DFT results

perturbation theory (r²SCAN) gives chalcopyrite AgGaS2 (I-42d) a high-frequency dielectric constant used as input to AMSET of 6.2.
perturbation theory (r²SCAN) gives ordered CdTe0.75Se0.25 (Pmm2) a high-frequency dielectric constant used as input to AMSET of 7.3.